{"formula": "InAl2NAs2", "sg": "Imm2", "case": "-2.25% biaxial strain in the (100) plane", "xc": "r²SCAN", "ΔE vs. the undeformed cell [meV per atom]": 12.07, "half-trace of the in-plane stress tensor (compression negative) [GPa]": -4.415}
{"formula": "C3Si2Zr", "sg": "Imm2, no. 44", "case": "-3.6% biaxial strain in the (100) plane, other dimensions held", "xc": "r²SCAN", "ΔE vs. the undeformed cell [meV per atom]": 53.59, "half-trace of the in-plane stress tensor (compression negative) [GPa]": -21.02}